| crystal | case | method | remark | result |
|---|---|---|---|---|
| AlN(10-10), with one OH on each top Al and one H on each top N | Mo atom (bonded to 2 O and 2 Cl, and to 2 O of the surface) of intact adsorbed MoO2Cl2, coverage 1.08 per nm² | HSE06 ΔSCF on r2SCAN+rVV10 geometries | not checked against measurements; the surface is metastable, as it has a lower form; less sure, as electrons probably drifted into a level that the hole pulls down; less sure for a transition metal in a compound | chemical shift of the molybdenum 3d5/2 binding energy relative to Mo with 2 O and 2 Cl neighbours in MoO₂Cl₂ vapour -2.23 eV |
| bare cubic TaN(100), distorted | Mo atom (in ClMoO2; bonded to 2 O and Cl, and to N and Ta of the surface) of the adsorbed product of the step MoO2Cl2 → MoO2Cl* + Cl*, coverage 0.65 per nm² | PBEsol ΔSCF on r2SCAN+rVV10 geometries | not checked against measurements; the thin slab distorts; the surface is metastable, as it has a lower form; the program warned about the relaxation's electronic state; the slab is probably too thin, so it may be 0.4 eV off; the product may have lower forms; less sure for a transition metal in a compound | vacuum-referenced Mo 3d5/2 binding-energy shift (work function of the adsorbate-free surface added) vs. gas-phase MoO₂Cl₂ (Mo bonded to 2 O and 2 Cl) -7.15 eV |
| bare Si(100), with buckled dimers (p(2×2)) | Mo atom (bonded to 2 O and 2 Cl) of intact adsorbed MoO2Cl2, coverage 0.85 per nm² | r2SCAN ΔSCF on r2SCAN+rVV10 geometries | not checked against measurements; at best metastable, as a reacted form is lower; less sure, as electrons probably drifted into a level that the hole pulls down; about the mean of a spin-split line; less sure for a transition metal in a compound | chemical shift of the molybdenum 3d5/2 binding energy relative to Mo with 2 O and 2 Cl neighbours in MoO₂Cl₂ vapour -4.58 eV; Mo 3d5/2 binding energy shift due to final-state effects (reference: Mo attached to 2 O and 2 Cl in an isolated MoO₂Cl₂ molecule) -3.62 eV |
| clean monoclinic HfO₂(001) surface | Mo atom (bonded to 6 C) of intact adsorbed Mo(CO)6, areal coverage of 0.95 per square nanometer | HSE06 ΔSCF on r2SCAN+rVV10 geometries | not checked against measurements; the surface is metastable, as it has a lower form; a bond of the surface opens; less sure for a transition metal in a compound | core-level Mo 3d5/2 binding-energy shift relative to Mo bonded to 6 C in gaseous hexacarbonylmolybdenum -1.44 eV |
| pristine (101̄0)-oriented slab of wurtzite-phase ZnO | Mo atom (bonded to 6 F, and to O of the surface) of intact adsorbed MoF6, areal coverage of 0.75 per square nanometer | r2SCAN ΔSCF on r2SCAN+rVV10 geometries | not checked against measurements; at best metastable, as a reacted form is lower; a bond of the surface opens; less sure, as electrons probably drifted into a level that the hole pulls down; less sure for a transition metal in a compound | Mo 3d5/2 core-level shift with respect to Mo bound to 6 F atoms in gaseous MoF₆ -4.62 eV; Mo 3d5/2 BE shift due to final-state effects, referenced to Mo with 6 bonded F neighbors in MoF₆ vapor -2.96 eV |